Simulation summary

r²SCAN predicts that Cr$_2$WB$_3$ [C2/m] has a computed bandgap of 0.00 eV. PET-OMat-S+D3(BJ) (machine-learned potential) gives Hf3Si3N8 [P-6] a ΔH$_f$ of -1.27 eV atom⁻¹. PBE gives Sc2InGaO6 [P-3m1] (+1.5% uniaxial strain along [0001]) (remark: without LO-TO splitting) a top zone-centre optical mode of 632 cm⁻¹. HSE06+D4 gives Zn$_7$MgO$_8$ [Pm] a computed bandgap of 2.67 eV. SevenNet-0+D3(BJ) (machine-learned potential) predicts that aluminium nitride [P-6m2] has a relative energy vs. the wurtzite polymorph of 635.6 meV atom⁻¹. PBEsol predicts that Pb$_2$RbI$_5$ [I4/mcm] has an a-axis length of 8.864 Å, a length of lattice vector c of 15.47 Å, a crystal density of 6.200 g/cc, a mean nearest-neighbour distance of 3.247 Å, a min. I–1NN distance of 3.143 Å and a first-shell I bond distance (max.) of 3.328 Å. PBEsol gives YRuB [P-62m] (on the lattice of ScRuB) a computed bandgap of 0.00 eV. LDA gives monoclinic In6GaAlN8 [Pm] (-1.5% biaxial (001) strain at constant perpendicular cell length) (remark: doubtful: the gap is so narrow that the bands may be crossed or inverted) a computed direct band gap of 0.071 eV. PBEsol predicts that NiCoGeSi [P2$_1$/m] (+2% biaxial strain in the (010) plane) has a computed bandgap of 0.00 eV. Stillinger-Weber (force field) predicts that HgCd$_4$Te$_5$ [R3m] (+1.6% biaxial strain in the (0001) plane, other dimensions held) has a strain-induced change in total energy of 5.308 meV atom⁻¹ and a ⟨σ$_∥$⟩ (tension positive) of 1.520 GPa. PBEsol predicts that pyrite-type platinum diphosphide (+3% biaxial strain in the (001) plane) has a computed direct band gap of 1.371 eV. PBE gives Mn2SSe [P3m1] a largest single-site spin moment (m$_{max}$) of 4.246 Bohr magnetons. MACE-MPA-0 (machine-learned potential) predicts that Ni$_3$Co$_2$Si$_{10}$ [I4/mmm] has a single-crystal elastic constant C44 of 85.30 GPa, a Poisson's ratio (Hill) of 0.347, a polycrystalline longitudinal elastic wave velocity v$_l$ of 7.490 km/s, a transverse sound velocity v$_t$ of the polycrystalline aggregate of 3.624 km/s and a Debye temperature from elastic constants of 513.0 K. rev-vdW-DF2 gives NbReTe$_4$ [P3m1] (at 1.5 GPa) a net spin moment of 0.11 μ_B/atom. PET-MAD-S 1.6+D3(BJ) (machine-learned potential) gives In3Ga3As4Sb2 [Cm] a lowest zone-centre optic mode frequency (negative when imaginary) of 44.74 cm⁻¹. PBE gives Al$_2$InN$_3$ [Cmc2$_1$] (+1% biaxial strain in the (001) plane) a computed direct band gap of 2.030 eV. LDA predicts that a two-dimensional crystal of tantalum(IV) selenide has a work function of 4.94 eV. LDA gives ScTlRb$_2$Br$_6$ [Fm-3m] (at 8 GPa) a computed bandgap of 1.66 eV. PBEsol predicts that GeSb$_2$Se$_4$ [I-4m2] (at 1 GPa) has a computed bandgap of 0.00 eV. SevenNet-l3i5+D3(BJ) (machine-learned potential) gives Cs2AgGaCl6 [P-3m1] (+1.6% uniaxial strain along [0001]) (remark: without LO-TO splitting) a top zone-centre optical mode of 257 cm⁻¹. r2SCAN+rVV10 gives MoIrO$_4$ [Cmmm] (at 20 GPa) (remark: not the ground state) a density of states at the Fermi level of 0.179 states/eV per atom, a spin polarization P close to the Fermi level of 44.47 % and a largest single-site spin moment (m$_{max}$) of 0.704 Bohr magnetons. GW (G0W0 from PBE) gives LiNaAsPN$_4$ [I-4] a computed bandgap of 5.64 eV. MACE-MPA-0 (machine-learned potential) gives NbGa3 [I4/mmm] (at 10 GPa) (remark: without LO-TO splitting) a top zone-centre optical mode of 279 cm⁻¹. PET-OMat-S (machine-learned potential) predicts that AlNb$_4$C$_3$ MAX phase has a volume per atom of 13.2 A^3/atom. PBE+D3(BJ) predicts that TaWS$_3$Se [P3m1] (on the lattice of WReS3Se) has a N(E) within ~0.2 eV of E$_F$ of 0.534 states/eV per atom. PBE gives Ca$_3$PVO$_7$ [I4mm] a N(E) within ~0.4 eV of E$_F$ of 0.186 states/eV per atom, a spin polarization P close to the Fermi level of 57.38 % and a largest single-site spin moment (m$_{max}$) of 1.389 Bohr magnetons. LDA predicts that ZnHgTe$_2$ [P3m1] (+1% uniaxial strain along [0001]) has a volume per atom of 29.9 A^3/atom. PBE gives NbHfCN [R3m] a N(E) within ~0.2 eV of E$_F$ of 0.339 states/eV per atom and a ⟨v$_F$⟩ of 6.518 10⁵ m/s. r²SCAN predicts that SrHfNi2Ga2 [Imm2] (at 0.5 GPa) has a volume per atom of 18.5 A^3/atom. PBE+D3(BJ) gives Ru2Br3I3 [Amm2] a N(E) within ~0.2 eV of E$_F$ of 0.765 states/eV per atom. PBE predicts that TaW4 [C2/m] has a N(E) within ~0.2 eV of E$_F$ of 0.377 states/eV per atom. MACE-MPA-0 (machine-learned potential) predicts that SnTiSi2O8 [Pmmm] has a lowest zone-centre optic mode frequency (negative when imaginary) of -134.3 cm⁻¹.